DFT results

lone Co adatom on the Ag-alloyed Cu(100) surface, with Ag in 25% of top-layer sites by r2SCAN+rVV10 (remark: the added element's arrangement is assumed) -> closest Cu separation at the energetically most favourable adsorption site 2.35 Å, adsorption height at the most stable site, measured from the clean surface's topmost atom 1.39 Å, net Bader charge at the lowest-energy adsorption site 0.17 e, absolute Hirshfeld spin moment of the adatom at its most stable site 2.14 μ_B